| compound | symmetry | system | method | result |
|---|---|---|---|---|
| rhombohedral La2 Mg1 O6 Zr1 | R3, no. 146 | - | SevenNet-l3i5 (machine-learned potential) | bulk modulus 106 GPa |
| trigonal In1 Ni2 Pd1 Sb1 | P3m1, no. 156 | at 5 GPa | AM05 | volume 16 Å³/atom |